{"compound": "trigonal AgAu2InSb", "space_group": "No. 156", "system": "neutral antimony-on-indium antisite defect, 30-atom cell, chemical potentials of the pure elements", "method": "PET-OMat-S (machine-learned potential)", "E_form [eV]": 0.45}
{"compound": "Ga4N3P", "space_group": "R3m", "system": "neutral Ga vacancy (site 2 of 4), 32-atom cell, from the pure elements", "method": "GGA-PBEsol", "E_form [eV]": 4.54}
{"compound": "rhombohedral Br2IK", "space_group": "No. 166", "system": "neutral iodine-on-bromine antisite defect, 28-atom cell, chemical potentials of the pure elements", "method": "LDA", "remark": "doubtful: it includes the strain energy of another functional's geometry", "E_form [eV]": 0.24}
{"compound": "tetragonal Cu2Ga2HfNi2Ti", "space_group": "No. 115", "system": "neutral vacancy on the hafnium sublattice, 32-atom cell, chemical potentials of the pure elements", "method": "HSE06", "remark": "doubtful: it includes the strain energy of another functional's geometry", "E_form [eV]": 0.98}
{"compound": "orthorhombic IrPTi", "space_group": "No. 62", "system": "neutral titanium-on-iridium antisite defect, 24-atom cell, chemical potentials of the pure elements", "method": "GGA-PBEsol", "E_form [eV]": 0.34}
{"compound": "monoclinic AgAuS2", "space_group": "No. 12", "system": "neutral silver self-interstitial, 36-atom cell, chemical potentials of the pure elements", "method": "GGA-PBEsol", "remark": "doubtful: it relaxed to a cell whose proportions differ from the given one's by over 8%", "E_form [eV]": 0.41}
{"compound": "C14 Nb2Ni3Si", "system": "neutral niobium-on-nickel antisite defect, 36-atom cell, chemical potentials of the pure elements", "method": "GGA-PBEsol", "E_form [eV]": 0.81}
{"compound": "tetragonal NiRh3", "space_group": "No. 139", "system": "neutral rhodium-on-nickel antisite defect, Rh-rich case, periodic cell with 32 atoms", "method": "HSE06", "remark": "doubtful: it includes the strain energy of another functional's geometry", "E_form [eV]": -0.17}
{"compound": "tetragonal Ag2Al5", "space_group": "No. 139", "system": "neutral nitrogen interstitial defect, Ag-rich case, periodic cell with 35 atoms", "method": "r²SCAN", "E_form [eV]": -1.10}
{"compound": "monoclinic PbS4Sn3", "space_group": "No. 6", "system": "neutral vacancy on the tin sublattice (site 1 of 3), 32-atom cell, chemical potentials of the pure elements", "method": "r2SCAN+rVV10", "E_form [eV]": 2.08}
{"compound": "hexagonal OSc3", "space_group": "No. 182", "system": "neutral nitrogen interstitial defect, O-rich case, periodic cell with 24 atoms", "method": "LDA", "remark": "doubtful: it includes the strain energy of another functional's geometry", "E_form [eV]": -4.04}
{"compound": "ZrSb", "space_group": "Cmcm", "system": "neutral H interstitial, 36-atom cell, Sb-rich", "method": "HSE06", "remark": "doubtful: it includes the strain energy of another functional's geometry", "E_form [eV]": -1.07}
{"compound": "Ru6CoAg", "space_group": "P4/mmm", "system": "neutral Co vacancy, 32-atom cell, from the pure elements", "method": "GGA-PBEsol", "E_form [eV]": 3.23}
{"compound": "rhombohedral Ba2BiNbO6", "space_group": "No. 146", "system": "neutral vacancy on the oxygen sublattice (3-fold site), 30-atom cell, chemical potentials of the pure elements", "method": "MACE-MPA-0 (machine-learned potential)", "E_form [eV]": 3.95}
{"compound": "tetragonal Mo7Ta", "space_group": "No. 123", "system": "neutral vacancy on the molybdenum sublattice (site 1 of 4), Ta-rich case, periodic cell with 32 atoms", "method": "GGA-PBEsol", "E_form [eV]": 3.93}
{"compound": "rhombohedral Ag2AlF6Na", "space_group": "No. 148", "system": "neutral lithium interstitial defect, 30-atom cell, chemical potentials of the pure elements", "method": "GGA-PBEsol", "E_form [eV]": -0.79}
{"compound": "YAuSi", "space_group": "P-6m2", "system": "neutral Au vacancy, 36-atom cell, from the pure elements", "method": "GGA-PBEsol", "remark": "doubtful: it relaxed to a cell whose proportions differ from the given one's by over 8%", "E_form [eV]": 2.15}
{"compound": "monoclinic Si3Sn", "space_group": "No. 6", "system": "neutral vacancy on the silicon sublattice (site 2 of 9), Si-rich case, periodic cell with 24 atoms", "method": "SevenNet-l3i5 (machine-learned potential)", "E_form [eV]": 0.25}
{"compound": "Sc2ZrGa9", "space_group": "P4/mmm", "system": "neutral B interstitial, 48-atom cell, from the pure elements", "method": "HSE06", "remark": "doubtful: it includes the strain energy of another functional's geometry", "E_form [eV]": 2.05}
{"compound": "Ge4Si11C", "space_group": "Pm", "system": "neutral Si vacancy (site 3 of 11), 32-atom cell, from the pure elements", "method": "r²SCAN", "E_form [eV]": 2.92}
{"compound": "Pd6AuSb2", "space_group": "C2/m", "system": "neutral Pd vacancy (next to 1 Au, 8 Pd and 3 Sb), 36-atom cell, from the pure elements", "method": "r²SCAN", "E_form [eV]": 0.78}
{"compound": "Sr2MgAg3Bi4", "space_group": "P-4m2", "system": "neutral Ag vacancy (4-fold site), 30-atom cell, from the pure elements", "method": "HSE06", "remark": "doubtful: it includes the strain energy of another functional's geometry", "E_form [eV]": 0.09}
{"compound": "tetragonal Nb2Pd9Y", "space_group": "No. 139", "system": "neutral vacancy on the palladium sublattice (site 3 of 4), 24-atom cell, chemical potentials of the pure elements", "method": "MACE-MPA-0 (machine-learned potential)", "E_form [eV]": 1.86}
{"compound": "triclinic F6InPt", "space_group": "No. 2", "system": "neutral lithium interstitial defect, 32-atom cell, chemical potentials of the pure elements", "method": "PET-OMAD-S (machine-learned potential)", "E_form [eV]": -3.41}
{"compound": "CoNi7", "space_group": "P-6m2", "system": "neutral Co-on-Ni antisite (site 3 of 3), 24-atom cell, Ni-rich", "method": "r2SCAN+rVV10", "remark": "doubtful: it includes the strain energy of another functional's geometry", "E_form [eV]": -0.46}
{"compound": "trigonal Hf3PdSb2Zr3", "space_group": "No. 157", "system": "neutral vacancy on the hafnium sublattice, 27-atom cell, chemical potentials of the pure elements", "method": "r2SCAN+rVV10", "remark": "doubtful: it includes the strain energy of another functional's geometry", "E_form [eV]": 2.65}
{"compound": "monoclinic Fe4Mn2Ni5Pd", "space_group": "No. 10", "system": "neutral vacancy on the nickel sublattice (next to 6 Fe, 2 Mn, 3 Ni and 1 Pd), 24-atom cell, chemical potentials of the pure elements", "method": "optPBE-vdW", "remark": "doubtful: it includes the strain energy of another functional's geometry", "E_form [eV]": 1.77}
{"compound": "orthorhombic AuIr3Si4Y2", "space_group": "No. 21", "system": "neutral silicon-on-gold antisite defect, 40-atom cell, chemical potentials of the pure elements", "method": "vdW-DF-cx", "remark": "doubtful: it includes the strain energy of another functional's geometry", "E_form [eV]": 0.16}
{"compound": "tetragonal Ga2OY4", "space_group": "No. 139", "system": "neutral vacancy on the gallium sublattice, 35-atom cell, chemical potentials of the pure elements", "method": "HSE06", "remark": "doubtful: it includes the strain energy of another functional's geometry", "E_form [eV]": 2.62}
{"compound": "SrLa5In6", "space_group": "Immm", "system": "neutral Sr-on-La antisite (site 2 of 3), 24-atom cell, from the pure elements", "method": "r2SCAN+SOC", "remark": "doubtful: it includes the strain energy of another functional's geometry", "E_form [eV]": 0.29}
{"compound": "tetragonal Ca2GaP3Pd7", "space_group": "No. 119", "system": "neutral calcium-on-palladium antisite defect (site 3 of 4), 26-atom cell, chemical potentials of the pure elements", "method": "r2SCAN+D3(BJ)", "E_form [eV]": 0.52}
{"compound": "monoclinic Al3Cu2Ti", "space_group": "No. 6", "system": "neutral titanium-on-aluminum antisite defect (site 1 of 3), 24-atom cell, chemical potentials of the pure elements", "method": "LDA", "remark": "doubtful: it includes the strain energy of another functional's geometry", "E_form [eV]": 0.23}